DFT results

* SiO2 layer on Si0.5Ge0.5(001) strained to match silicon in-plane, Si dangling bond (backed by two Si and one Ge, a centre of the Pb family) with N in place of the Si near the interface, z = 0.9 Å into Si0.5Ge0.5, with z = 0 at interface 1: HSE06 (remark: one site in one model; this method missed its lab check) 73Ge isotropic hyperfine interaction at the main spin-bearing atom, charge state -1 -282.7 MHz
* germanium vacancy near the interface of SiO2 with the (001) surface of relaxed Si0.25Ge0.75, z = 4.7 Å into Si0.25Ge0.75, with z = 0 at interface 2, site surrounded by 3 Ge and 1 Si nearest neighbours: HSE06 (remark: one site in one model; this method missed its lab check) 73Ge isotropic hyperfine interaction at the main spin-bearing atom, charge state -3 -222.4 MHz